Simulation summary

GaO [Imm2, No. 44] (uniaxial [010] strain of -1%) was studied in r²SCAN, where its static dielectric constant equals 7.6.